First-principles data

When KGa3 (I-4m2, no. 119) is calculated with r2SCAN shifted to the HSE06 gap, the refractive index at long wavelengths is 4.99, the electronic permittivity is 24.9, the refractive index at 589 nm is 5.26, the birefringence at long wavelengths is 0.583, the birefringence at 589 nm is 1.992 and the onset of direct absorption at 1 per μm is 0.67 eV.

When Ca2PdGa7 (P-4m2) is calculated with r2SCAN meta-GGA, the absorption of a small sphere in water (400 to 700 nm) is 12 μm²/μm³ and the absorption of a small sphere in water (700 to 1350 nm) is 5.7 μm²/μm³.

We ran r2SCAN meta-GGA on SrRhPdGa2 (P4/nmm, no. 129) and found that its electrons per atom (filled shells, Ga 4p) is 2.2 and its band centre from the Fermi level (filled shells, Ga 4p) is -2.84 eV.

When CaLa2Au2 (P4/mbm) is calculated with r2SCAN meta-GGA, the permittivity at 633 nm (ε1) is -8.3 and the permittivity at 633 nm (ε2) is 12.

We ran r2SCAN meta-GGA on BaV2As2 (I4/mmm, no. 139) and found that its states at the Fermi level is 0.42 per eV per atom.

We ran r2SCAN meta-GGA on Hf2InAl (P4/mmm, no. 123) and found that its quadrupole coupling size (In) is 259 MHz, its highest NQR line (In) is 43.2 MHz, its field gradient Vzz (Al) is -2.79 ×10²¹ V/m², its field gradient's asymmetry (Al) is 0.00, its quadrupole coupling size (Al) is 9.88 MHz and its highest NQR line (Al) is 2.97 MHz.

We ran r2SCAN meta-GGA on CaMg6Al (Amm2) and found that its volume is 23.6 Å³ per atom.

When MnCl2·2H2O (C2/m, no. 12) is calculated with r2SCAN+U+rVV10, the field gradient Vzz (Mn) is -3.87 ×10²¹ V/m², the field gradient's asymmetry (Mn) is 0.20, the quadrupole coupling size (Mn) is 30.9 MHz, the highest NQR line (Mn) is 9.20 MHz, the field gradient Vzz (O) is -15.8 ×10²¹ V/m² and the field gradient's asymmetry (O) is 0.62.

When C14H18N2S6 (P-1, no. 2) is calculated with r2SCAN+rVV10 shifted to the HSE06 gap, the refractive index at 589 nm (at 13° from b) is 1.74, the refractive index at 589 nm (at 27° from a) is 2.07 and the refractive index at 589 nm (at 18° from c) is 5.35.

We ran r2SCAN meta-GGA on La4PdGa3 (Pmm2) (remark: metallic, and in good metals electrons carry most of the heat) and found that its bulk over shear modulus is 3.03, its longitudinal sound speed is 3.41 km/s, its transverse sound speed is 1.63 km/s, its mean sound speed is 1.84 km/s, its Debye temperature is 182 K and its minimum lattice thermal conductivity is 0.41 W/(m K).

We ran r2SCAN meta-GGA on Fe5Co2 (I4/mmm, no. 139) and found that its wavelength (dip in reflectance) is 420 nm and its reflectance (dip in reflectance) is 50 %.

We ran r2SCAN meta-GGA on Sm2O3 (P-3m1) and found that its mean electron effective mass is 0.81 electron masses.

We ran r2SCAN+rVV10 on Cs3K2AuSb2 (R-3m, no. 166) and found that its hole mass (in the ab plane) is 2.1 m_e and its hole mass (along c) is 0.80 m_e.

We ran r2SCAN meta-GGA on Sr2CoScPO3 (P4/nmm) and found that its shear modulus is 58.8 GPa, its Young's modulus is 149 GPa, its Poisson ratio is 0.26, its density is 4.83 g/cm³, its hydrostatic bulk modulus is 104 GPa and its universal anisotropy index is 0.20.

We ran r2SCAN+rVV10 shifted to the HSE06 gap on BiF5 (C2/c, no. 15) and found that its onset of direct absorption at 1 per μm is 4.47 eV, its theoretical onset above band gap is 0.27 eV, its onset of direct absorption at 10 per μm is 4.78 eV, its direct absorption at 589 nm is 0.00 per μm and its efficiency of an ideal solar cell 0.5 μm thick by direct absorption is 0.0 %.

We ran r2SCAN meta-GGA on CsPbNpO6 (Imma) and found that its energy above hull is 72 meV/atom, its cohesive energy is 4.78 eV/atom, its density is 6.67 g/cm³ and its formation energy with spin-orbit coupling is -2.023 eV/atom.

We ran r2SCAN meta-GGA on Zr2TiNi3PdAs4 (Pm, no. 6) and found that its elastic constant (C46) is 2.8 GPa.

When Sr2In3Ga (Cm, no. 8) is calculated with r2SCAN meta-GGA, the states at the Fermi level is 0.26 per eV per atom.

When Mg2RhAu (P4/mmm, no. 123) is calculated with r2SCAN meta-GGA, the resistivity times mean free path along worst axis is 16.7 ×10⁻¹⁶ Ω m².

We ran r2SCAN+rVV10 on Li2SnSe3·7H2O (P-1, no. 2) and found that its formation energy is -1.06 eV per atom.

We ran r2SCAN meta-GGA on ThAu2 (P6/mmm, no. 191) and found that its resistivity times mean free path along worst axis is 15.9 ×10⁻¹⁶ Ω m².

We ran r2SCAN meta-GGA on Ca6Mg2P (Fm-3m, no. 225) and found that its mean Bader charge (Ca) is 1.19 e, its mean Bader charge (Mg) is -2.00 e and its mean Bader charge (P) is -2.25 e.

When Sn4I7Br (P3m1, no. 156) is calculated with r2SCAN+rVV10, the formation energy is -0.55 eV per atom.

When Bi3InSe6 (R3m, no. 160) is calculated with r2SCAN+rVV10, the gap slope with pressure is -126 meV/GPa, the theoretical gap slope with log volume is 3.86 eV, the theoretical least direct gap slope with log volume is 3.86 eV and the hydrostatic bulk modulus is 30.6 GPa.

We ran r2SCAN+rVV10 on YH2Br (R-3m, no. 166) and found that its electron mass (in the ab plane) is 0.77 m_e and its electron mass (along c) is 1.0 m_e.

We ran r2SCAN meta-GGA on Ag5Al2 (C2/m) and found that its nearest neighbours (Ag–Al) is 2.75 Å.

When V2CuSn (P4/mmm, no. 123) is calculated with r2SCAN meta-GGA, the colour CIELAB (L*) is 77, the colour CIELAB (a*) is 0.00, the colour CIELAB (b*) is -1 and the colour CIELAB (C*) is 1.

We ran r2SCAN meta-GGA on BaNi2P2 (Fddd, no. 70) and found that its interband ε2 (0.5 eV) is 86, its interband ε2 (0.75 eV) is 49, its interband ε2 (1 eV) is 29, its interband ε2 (1.25 eV) is 17, its interband ε2 (1.5 eV) is 13 and its interband ε2 (2 eV) is 5.3.

When Cs2Pb2ICl5 (Amm2, no. 38) is calculated with r2SCAN+rVV10, the theoretical least direct gap is 2.41 eV and the theoretical band gap with spin-orbit coupling is 1.27 eV.

When YSc2Te4 (Cmcm, no. 63) is calculated with r2SCAN+rVV10, the electrons per atom (filled shells, Y 4d) is 1.9, the electrons per atom (filled shells, Sc 3d) is 1.8, the band centre from the Fermi level (filled shells, Sc 3d) is -3.29 eV, the electrons per atom (filled shells, Te 5s) is 1.7, the band centre from the Fermi level (filled shells, Te 5s) is -12.29 eV and the electrons per atom (filled shells, Te 5p) is 4.7.

We ran r2SCAN meta-GGA on Ca2MnCrN4 (Pmmn, no. 59) and found that its electrons per atom (filled shells, Mn 3d) is 5.3, its band centre from the Fermi level (filled shells, Mn 3d) is -3.15 eV, its electrons per atom (filled shells, Cr 3d) is 4.3, its band centre from the Fermi level (filled shells, Cr 3d) is -4.60 eV, its electrons per atom (filled shells, N 2p) is 4.3 and its band centre from the Fermi level (filled shells, N 2p) is -3.77 eV.

We ran r2SCAN+rVV10 on C18H10Cl4N2 (P-1) and found that its hole mass (at 6° from [11−1]) is 8.4 m_e and its hole mass (at 11° from the normal to the bc plane) is 9.3 m_e.